{"compound": "α-Al2O3", "system": "Rh on the Al site, lowest-energy configuration for each charge state", "method": "r²SCAN", "remark": "not checked against measurements", "lowest principal value of the elastic dipole (positive if it expands the crystal) (charge 0) [eV]": 8.6, "middle principal value of the elastic dipole (positive if it expands the crystal) (charge 0) [eV]": 9.4, "highest principal value of the elastic dipole (positive if it expands the crystal) (charge 0) [eV]": 9.4}
{"compound": "interstitial B at the Σ5 (310)[001] symmetric tilt grain boundary in fluorite NiSi2", "system": "one solute atom per 0.92 nm²", "method": "GGA-PBEsol", "remark": "not checked against measurements; the fracture surfaces are metastable; the cut leaves faces that lie above the crystal's plain ones", "Rice-Wang change in the work of separation per solute atom (negative if embrittling) (solute at its most stable site on either fracture surface) [eV]": -0.21}
{"compound": "the reaction Me-amd* + CH3CH2OH* → HMe-amd* + CH3CH2O* on Rh(111)", "system": "HMe-amd: N,N'-dimethylacetamidine, Me-amd: N,N'-dimethylacetamidinate", "method": "optB88-vdW//rev-vdW-DF2", "remark": "not checked against measurements", "reaction energy (each species adsorbed separately) [eV]": -0.12}
{"compound": "gaseous CoI(CO)3⁺", "system": "doublet, cation of: tricarbonyliodocobalt", "method": "B2GP-PLYP-D3(BJ)//ωB97X-D3(BJ)", "remark": "a ground state's spin is unsure", "electronic energy of the quartet relative to the doublet [eV]": 0.41}
{"compound": "gaseous TaOCl2", "system": "name: dichlorooxotantalum", "method": "r2SCAN-D4//ωB97X-D3(BJ)", "remark": "not checked against measurements", "vertical ionization energy [eV]": 9.18, "adiabatic ionization energy [eV]": 8.64, "vertical electron affinity [eV]": 1.66, "adiabatic electron affinity [eV]": 1.70, "anion vertical detachment energy [eV]": 1.79}
{"compound": "otherwise H-covered Si(001)-2×1", "system": "reaction SnH4(g) → SnH3* + H* (dissociative adsorption; SnH3 goes to the Ge atom and H to the Si atom) at the two atoms of one dimer (bare Si and bare Ge), 2.36 nm² cell", "method": "RPBE//r2SCAN+rVV10", "remark": "not checked against measurements", "adsorption energy before reaction (negative if bound) [eV]": 0.07, "reaction energy (from the separated reactants to the product) [eV]": -1.78}
{"compound": "dissociation of adsorbed acac into adsorbed CH3C(O)CHC(CH2)O and H on Ni(111)", "system": "acac: acetylacetonate", "method": "rev-vdW-DF2", "remark": "this method missed its lab check", "activation barrier from the adsorbed reactant [eV]": 0.72}
{"compound": "isolated neutral Cl–Rh atom pair", "system": "different orbitals for different spins, lowest state found", "method": "scalar-relativistic r2SCAN", "net number of unpaired spins (2 Å apart)": 2}